* monoclinic SnCsFBr2 (P21/m), (010) surface plane, film thickness 8.7 Å: optB88-vdW (remark: doubtful: the cells may differ in a second way, such as a distortion that only some of them made, so their differences needn't come from the stated change) CBM depth below vacuum 2.35 eV